r2SCAN predicts that Al$_{5}$CoSc$_{3}$ in Amm2 has a colour CIELAB (L*) of 78, a colour CIELAB (a*) of 0.00, a colour CIELAB (b*) of 1 and a colour CIELAB (C*) of 1.

r2SCAN predicts that Al$_{3}$Ga$_{4}$MgSr$_{2}$ in P$\bar{4}$m2 has a quadrupole coupling size (Mg) of 4.56 MHz and a highest NQR line (Mg) of 1.37 MHz.

r2SCAN gives Mg14ZnSn in P-6m2 a resistivity times mean free path along worst axis of 14.9 ×10⁻¹⁶ Ω m².

r2SCAN predicts that Ag2Ga2SeS3 in C2 has an elastic constant (C44) of 24.7 GPa, an elastic constant (C55) of 16.3 GPa, an elastic constant (C66) of 25.9 GPa, an elastic constant (C15) of -9.4 GPa, an elastic constant (C25) of -0.7 GPa and an elastic constant (C35) of 2.3 GPa.

r2SCAN+rVV10 gives Cd$_{2}$TeSe in P$\bar{4}$m2 an electrons per atom (filled shells, Cd 4d) of 10, a band centre from the valence band top (filled shells, Cd 4d) of -8.17 eV, an electrons per atom (filled shells, Te 5s) of 1.9, a band centre from the valence band top (filled shells, Te 5s) of -10.68 eV, an electrons per atom (filled shells, Te 5p) of 5.1 and a band centre from the valence band top (filled shells, Te 5p) of -1.86 eV.

r2SCAN+U predicts that CoTlF$_{5}$ in C2/c has a mean Bader charge (Tl) of 1.98 e, a mean Bader charge (Co) of 1.59 e and a mean Bader charge (F) of -0.72 e.

r2SCAN predicts that Zr2TiRh4As4 in Pm has a plasma frequency of 1.81 eV, a rms Fermi velocity of 1.68 ×10⁵ m/s, a resistivity times mean free path of 28.6 ×10⁻¹⁶ Ω m², a lowest plasma frequency of 1.29 eV, a highest plasma frequency of 2.45 eV and a resistivity times mean free path along best axis of 17.9 ×10⁻¹⁶ Ω m².

r2SCAN gives WC-type molybdenum mononitride in P$\bar{6}$m2 a plasma frequency of 7.82 eV, a rms Fermi velocity of 6.70 ×10⁵ m/s, a resistivity times mean free path of 5.47 ×10⁻¹⁶ Ω m², a lowest plasma frequency of 7.36 eV, a highest plasma frequency of 8.67 eV and a resistivity times mean free path along best axis of 4.54 ×10⁻¹⁶ Ω m².

r2SCAN gives Na$_{3}$O$_{2}$H in Ima2 a theoretical least direct gap of 1.91 eV.

r2SCAN+rVV10 shifted to the HSE06 gap gives Rb3CuHg2Cl8 in P-3m1 a theoretical onset above band gap of 0.19 eV, an onset of direct absorption at 10 per μm of 2.59 eV, a direct absorption at 589 nm of 2.9 per μm and an efficiency of an ideal solar cell 0.5 μm thick by direct absorption of 23.4 %.

r2SCAN predicts that PtNa$_{2}$O$_{3}$ in Fddd has a bulk over shear modulus of 1.76, a longitudinal sound speed of 5.30 km/s, a transverse sound speed of 3.01 km/s, a mean sound speed of 3.35 km/s, a Debye temperature of 447 K and a minimum lattice thermal conductivity of 1.3 W/(m K).

r2SCAN+U predicts that Pu$_{2}$TlF$_{8}$ in C2/m has a plasma frequency of 0.32 eV, a rms Fermi velocity of 0.27 ×10⁵ m/s, a resistivity times mean free path of 138 ×10⁻¹⁶ Ω m², a lowest plasma frequency of 0.22 eV, a highest plasma frequency of 0.37 eV and a resistivity times mean free path along best axis of 107 ×10⁻¹⁶ Ω m².